Computed values

Crystal	System	Theory	Remark	Result
thermal ALD of TiSi2 on Si-terminated C49-TiSi2(021) (axes a < c < b) from Ti(N(CH3)2)4, then SiH4, then H2	doses: 10 Pa for 2 s then 100 Pa for 10 s then 100 Pa for 10 s, with 5 s purges	a mean-field microkinetic model on r2SCAN+rVV10//rev-vdW-DF2 (worse than guessing on published processes)	this model missed its lab check; the model has no sink for the precursor's carbon, so any that stays limits growth; no growth of TiSi2, with solid Si3N4 favoured; that may be false, as this functional puts deposition too far uphill	net GPC (Si, 200 °C) 0.00 atoms/nm²; net GPC (Ti, 200 °C) 0.00 atoms/nm²; net GPC (Si, 300 °C) 0.00 atoms/nm²; net GPC (Ti, 300 °C) 0.00 atoms/nm²; net GPC (Si, 400 °C) 0.0090 atoms/nm²; net GPC (Ti, 400 °C) 0.00 atoms/nm²
interstitial H near the SiO2/4H-SiC interfaces on both polar faces	1.2 Å into the amorphous SiO2 from interface 1, the Si face, (0001), of 4H-SiC against SiO2, bonded to 1 C at charge +2, bonded to 1 Si at charge -1	TASK	one site in one model; one charge is only metastable; includes a wider rearrangement of the stack; the same calculation in HSE06 missed its lab check	trap energy ET − EV for the +2/+1 transition, with EV of 4H-SiC -0.56 eV